Calculated properties

rock-salt TiN (Fm-3m), (110) surface, 10.4 Å film / DFT (PBEsol) / mean distance to the nearest neighbour: 2.044 Å / distance between the film's outermost nuclei: 8.864 Å / shortest distance between two atoms: 1.976 Å
TaMo3S8 (Pmm2), neutral O interstitial, 24-atom cell / DFT (LDA) / density of states within about 0.4 eV of the Fermi level: 0.220 states/eV per atom
MoSSe (Imm2), freestanding sheet, 2 layers / SCAN / ionization potential: 5.4 eV
CdCoO2 (R-3m) / DFT (PBEsol) / lattice constant a: 3.065 Å / lattice constant c: 16.10 Å / density: 7.732 g/cm³ / mean distance to the nearest neighbour: 2.171 Å / shortest distance between two atoms: 2.117 Å
tantalum pentoxide (Cmmm), N at the O position (site 2 of 3), 10% N / DFT (PBE) (remark: doubtful) / calculated widest gap near the Fermi level: 0.926 eV [measured: undoped Ta2O5 (phase not stated): band gap 4.0 eV]
PbSi2C3 (Imm2) / DFT (PBE) / volume: 13 Å³/atom
Sc4InGaN6 (C2/m), neutral vacancy on the Sc sublattice (site 1 of 2), 24-atom cell, from the pure elements / revPBE (remark: doubtful: it includes the strain energy of another functional's geometry) / formation energy: 8.6 eV
Sc2AlN3(10-10) slab (P-3m1), 8.1 Å film / DFT (PBE) / mean distance to the nearest neighbour: 2.010 Å / distance between the film's outermost nuclei: 6.789 Å / shortest distance between two atoms: 1.895 Å